Calculated properties

a-InGaZnO₄ cooled at a rate of 270 × 10¹² K/s, 13 O atoms (those within 4 Å of the defect) at an O vacancy (charge +2; the missing O was bonded to 2 In and 1 Ga; nearest metals Ga at 2.1 Å, In at 2.4 Å, In at 2.8 Å, Ga at 3.5 Å and In at 3.8 Å) by r2SCAN (remark: not checked against measurements; a learned potential made the glass; includes a lasting rearrangement of the glass; without the cell's charged background, about 0.2 eV higher per unit of positive charge) => mean initial-state O 1s core-level shift (CLS) in binding energy vs. the same atoms without the defect 0.36 eV